Computed values

1. Hg$_{2}$GeTe$_{4}$ in I$\bar{4}$: r2SCAN+rVV10 shear modulus of elasticity 16 GPa, Young's modulus 42 GPa
2. Ti$_{5}$MoAl$_{2}$ in Amm2: r2SCAN shear modulus of elasticity 56.7 GPa, Young's modulus 148 GPa